Compound, Space group, Functional, Mean electron effective mass [m_e]
AlK2H5, P4/mmm, WC, 0.48
InTlCl3, R3, WC, 0.49